Computed values

HSE06 hybrid DFT run on BaPtGaGe2 (space group I4mm) finished: volume = 22 Å³ per atom
r2SCAN meta-GGA run on monoclinic ordered In0.25Ga0.25Al0.5Sb0.5As0.5 (space group #3), 1 + 1 superlattice finished: mean distance from Sb to its 6 nearest neighbours = 2.959 Å, mean distance from As to its 6 nearest neighbours = 2.831 Å
HISS run on SnZnS2, free-standing 2D crystal (remark: doubtful) finished: ionization potential = 4.8 eV
DFT-LDA run on tetragonal NbMo3 (space group #123) (remark: doubtful: it includes the strain energy of another functional's geometry) finished: formation energy = -0.1 eV per atom